First-principles data

With r²SCAN+U, we obtain for CrF3 (chromium(III) fluoride) (Pnma, no. 62) a formation enthalpy of -3.0 eV atom⁻¹. Measurements on CrF3 (R-3c) find a formation enthalpy of -265.2 kcal/mol (298 K).
With DFT (r2SCAN), we obtain for TbIr3B2 (P6/mmm, no. 191) a formation enthalpy of -0.8 eV atom⁻¹.